Simulation summary

crystal  method  remark  result
Pt$_3$Be–a-Al$_2$O$_3$ interface  r2SCAN meta-GGA  a learned potential made the glass  vacuum work function of the separated metal slab 5.08 eV; unrelaxed W$_{sep}$ 1.62 J/m2
Cu–a-HfO$_2$ interface  r2SCAN meta-GGA  a learned potential made the glass  vacuum work function of the separated metal slab 4.28 eV; unrelaxed W$_{sep}$ 1.30 J/m2
TiSi$_3$–a-ZrO$_2$ interface  r2SCAN meta-GGA  a learned potential made the glass  vacuum work function of the separated metal slab 4.22 eV; unrelaxed W$_{sep}$ 1.89 J/m2
Pt$_3$Al–a-Al$_2$O$_3$ interface  r2SCAN meta-GGA  a learned potential made the glass  vacuum work function of the separated metal slab 4.95 eV; unrelaxed W$_{sep}$ 1.53 J/m2
IrOs–a-HfSiO$_4$ interface  r2SCAN meta-GGA  a learned potential made the glass  vacuum work function of the separated metal slab 5.02 eV; unrelaxed W$_{sep}$ 1.14 J/m2
Pd$_3$Al–a-Al$_2$O$_3$ interface  r2SCAN meta-GGA  a learned potential made the glass  vacuum work function of the separated metal slab 4.62 eV; unrelaxed W$_{sep}$ 1.10 J/m2
AlPd–a-ZrO$_2$ interface  r2SCAN meta-GGA  a learned potential made the glass  vacuum work function of the separated metal slab 4.33 eV; unrelaxed W$_{sep}$ 1.82 J/m2
SbW–a-HfO$_2$ interface  r2SCAN meta-GGA  a learned potential made the glass  vacuum work function of the separated metal slab 4.39 eV; unrelaxed W$_{sep}$ 0.308 J/m2
Ru–a-ZrO$_2$ interface  r2SCAN meta-GGA  a learned potential made the glass  vacuum work function of the separated metal slab 4.56 eV; unrelaxed W$_{sep}$ 2.04 J/m2
Re–a-HfO$_2$ interface  r2SCAN meta-GGA  a learned potential made the glass  vacuum work function of the separated metal slab 4.54 eV; unrelaxed W$_{sep}$ 2.77 J/m2
Au$_3$Pt–a-HfSiO$_4$ interface  r2SCAN meta-GGA  a learned potential made the glass  vacuum work function of the separated metal slab 5.27 eV; unrelaxed W$_{sep}$ 0.381 J/m2
IrSb–a-HfO$_2$ interface  r2SCAN meta-GGA  a learned potential made the glass  vacuum work function of the separated metal slab 4.45 eV; unrelaxed W$_{sep}$ 0.207 J/m2
IrLa–a-HfSiO$_4$ interface  r2SCAN meta-GGA  a learned potential made the glass  vacuum work function of the separated metal slab 2.47 eV; unrelaxed W$_{sep}$ 1.81 J/m2
Ta$_3$Ir–a-Al$_2$O$_3$ interface  r2SCAN meta-GGA  a learned potential made the glass  vacuum work function of the separated metal slab 4.05 eV; unrelaxed W$_{sep}$ 2.69 J/m2
CdPt–a-Al$_2$O$_3$ interface  r2SCAN meta-GGA  a learned potential made the glass  vacuum work function of the separated metal slab 4.04 eV; unrelaxed W$_{sep}$ 1.10 J/m2
Au$_3$Al–a-Al$_2$O$_3$ interface  r2SCAN meta-GGA  a learned potential made the glass  vacuum work function of the separated metal slab 4.54 eV; unrelaxed W$_{sep}$ 1.22 J/m2
Mg$_3$Ca–a-HfSiO$_4$ interface  r2SCAN meta-GGA  a learned potential made the glass  vacuum work function of the separated metal slab 2.85 eV